DFT results

| formula | system | functional | remark | thermochemical threshold at 0 K [eV] |
|---|---|---|---|---|
| gas-phase dissociative electron attachment e⁻ + RuCpMe(CO)2 → RuMe(CO)2⁻ + Cp | - | B2GP-PLYP-D3(BJ)//ωB97X-D3(BJ) | not checked against measurements | 2.21 |
| gas-phase ion-pair formation e⁻ + Y(iPr-fmd)2 → Y(iPr-fmd)⁺ + iPr-fmd⁻ + e⁻ | iPr-fmd: N,N'-diisopropylformamidinato | r2SCAN-D4//ωB97X-D3(BJ) | not checked against measurements | 7.54 |
| gas-phase ion-pair formation e⁻ + B(CH2SiMe3)Cl2 → B(CH2SiMe3)Cl⁺ + Cl⁻ + e⁻ | - | PBE0-D3(BJ)//ωB97X-D3(BJ) | not checked against measurements | 7.73 |
| gas-phase ion-pair formation e⁻ + ZnMeBr → ZnMe⁺ + Br⁻ + e⁻ | - | r2SCAN-D4//ωB97X-D3(BJ) | not checked against measurements | 8.25 |